Calculated properties

amorphous phase of In-Ga-Zn-O with 5:1:3 cation stoichiometry, O atom (bonded to 2 In, 1 Ga and 1 Zn at 1.87 to 2.43 Å), quenched, defect-free, sample ID 2 / HSE06 on r2SCAN geometries (remark: such values missed their lab check; a learned potential made the glass) / ¹⁷O quadrupolar coupling constant C_Q 2.08 MHz
HfO2:(Lu,Ta) in the polar Pca2₁ phase, on 12.5% and 12.5% of cation sites respectively, stress-free, one Hf24Lu4Ta4O64 SQS, homogeneous ferroelectric reversal, oxygen shifting across the cation planes via the Pbcm phase / r²SCAN (remark: the same calculation in r2SCAN+rVV10 missed its lab check; real films switch at far lower fields) / forward intrinsic coercive field (maximum-slope estimate from the switching path) 18.7 MV/cm / intrinsic Ec from the steepest slope of the path (backward) 19.2 MV/cm